{"compound": "ordered W0.5Mo0.5", "system": "(001)-oriented film, roughly 10 Å in thickness, a {211} face of the cubic parent, outermost tungsten substituted with germanium", "method": "DFT-PBEsol", "density of states within about 0.2 eV of the Fermi level [states/eV per atom]": 0.530}
{"compound": "ferric oxychloride (FeOCl)", "space_group": "Pmmn, orthorhombic", "method": "rVV10", "remark": "not the ground state", "density of states within about 0.2 eV of the Fermi level [states/eV per atom]": 0.969, "spin polarisation near the Fermi level [%]": -44.26, "largest spin moment on one atom [μB]": 3.100}
{"compound": "(10-10)-oriented ZrTi2 surface", "space_group": "P6/mmm, hexagonal", "system": "slab thickness = 12.1 Å", "method": "DFT-PBEsol", "density of states within about 0.2 eV of the Fermi level [states/eV per atom]": 1.443}
{"compound": "tin (Sn)", "space_group": "Fm-3m, cubic", "system": "(111) facet, slab thickness = 13.7 Å", "method": "DFT (LDA)", "density of states within about 0.2 eV of the Fermi level [states/eV per atom]": 0.497}
{"compound": "ZrTaC2", "space_group": "R-3m", "system": "(10-10) surface, 5.6 Å film", "method": "DFT-PBEsol", "density of states within about 0.2 eV of the Fermi level [states/eV per atom]": 0.552}
{"compound": "indium(III) antimonide (InSb)", "system": "(100)-oriented film, around 8 Å in thickness", "method": "DFT-PBE", "density of states within about 0.2 eV of the Fermi level [states/eV per atom]": 0.468}
{"compound": "(10-10)-oriented NbTa2O6 surface", "space_group": "P-3m1, trigonal", "system": "slab thickness = 9.4 Å", "method": "DFT-r2SCAN", "density of states within about 0.2 eV of the Fermi level [states/eV per atom]": 0.322}
{"compound": "(001)-oriented TaNb2C3 surface", "space_group": "Immm, orthorhombic", "system": "slab thickness = 14.3 Å", "method": "DFT-PBEsol", "density of states within about 0.2 eV of the Fermi level [states/eV per atom]": 0.401}
{"compound": "(0001)-oriented Hg3Li surface", "space_group": "P63/mmc, hexagonal", "system": "slab thickness = 12.0 Å", "method": "DFT-r2SCAN", "remark": "doubtful", "density of states within about 0.2 eV of the Fermi level [states/eV per atom]": 0.407}
{"compound": "(0001)-oriented corundum vanadium(III) oxide surface", "space_group": "R-3c, rhombohedral", "system": "slab thickness = 7.1 Å", "method": "DFT-PBEsol", "remark": "doubtful", "density of states within about 0.2 eV of the Fermi level [states/eV per atom]": 0.571, "spin polarisation near the Fermi level [%]": 5.88, "largest spin moment on one atom [μB]": 1.239}
{"compound": "arsenic (As)", "space_group": "Cmce, orthorhombic", "system": "nanosheet, 4 monolayers", "method": "PBE+D3(BJ)", "density of states within about 0.2 eV of the Fermi level [states/eV per atom]": 0.077}
{"compound": "CoNiGe2", "space_group": "Pmc21", "method": "DFT (LDA)", "density of states within about 0.2 eV of the Fermi level [states/eV per atom]": 0.399}